First-principles data

adsorbate-free Cu(111) against model SiOCH (methylated a-SiO2, 2.8 Si-bound CH3 and 1.4 OH per square nanometre), initial uptake of RuO4 after the inhibitor HCOOH (100 Pa; a layer with a one-molecule gap in each cell wherever it stays), precursor at 10 Pa | transition-state theory on rev-vdW-DF2//r2SCAN+rVV10 (no better than guessing on published processes) (remark: this method missed its lab check on sticking probabilities; first steps on ideal surfaces, not a film's selectivity; one patch of a glass that a learned potential made; the slab may have a lower form; this approach missed its lab check on selectivity; uptake on SiOCH may be too low) | base-10 logarithm of the uptake rate on Cu(111) relative to SiOCH at 350 °C 6.3